DFT results

* CsBiNb₂O₇ (cesium bismuth niobium oxide) (No. 38): hybrid DFT (HSE06) calculated E_g^dir 4.62 eV